Simulation summary

Task: estimate the r2SCAN meta-GGA result for V_Si near the SiO2/Si(001) interface, model 3 (Δz = 3.4 Å into Si from interface 1, site with coordination 4 (all Si)) (remark: one site in one model; shallow levels aren't counted; a nearby site is lower; a lower state of another sort isn't counted; includes a wider rearrangement of the stack).
Answer: thermodynamically stable charge state with the Fermi level at the Si valence band maximum 0.00 e and stable charge q with the Fermi energy at the bottom of the Si conduction band -1 e

Q: What does TASK give for the Ti_Si point defect near the Si4O5N2/Si(001) interface (3.1 Å from interface 1 on the Si side) (remark: one site in one model; shallow levels aren't counted)?
A: The thermodynamically stable charge state with the Fermi level at the Si valence band maximum is 0.00 e and the stable charge q with the Fermi energy at the bottom of the Si conduction band is -1 e.

Task: estimate the HSE06 hybrid DFT result for a Si vacancy with added 3 H near the interface of Si2N2O on Si(001) (3.5 Å into the Si from interface 1) (remark: one site in one model; shallow levels aren't counted; includes a wider rearrangement of the stack; a broken-symmetry spin state).
Answer: thermodynamically stable charge state with the Fermi level at the Si valence band maximum 2 e and stable charge q with the Fermi energy at the bottom of the Si conduction band 0.00 e

Q: What does r2SCAN meta-GGA give for interstitial hydrogen near the Si3N4/Si(111) heterointerface (within amorphous Si3N4, 5.4 Å off interface 1, attached to 1 N in charge state q = +1, to 1 Si in charge state q = -1) (remark: one site in one model; shallow levels aren't counted; its depth differs with its charge)?
A: The thermodynamically stable charge state with the Fermi level at the Si valence band maximum is 1 e and the stable charge q with the Fermi energy at the bottom of the Si conduction band is -1 e.

Task: estimate the HISS result for phosphorus substituting for silicon with added hydrogen close to the interface between HfSiO4 and Si(001) (distance from interface 1 3.2 Å, within Si, upper (001) face adjoining HfSiO4) (remark: one site in one model; shallow levels aren't counted; its depth differs with its charge).
Answer: thermodynamically stable charge state with the Fermi level at the Si valence band maximum 2 e and stable charge q with the Fermi energy at the bottom of the Si conduction band 0.00 e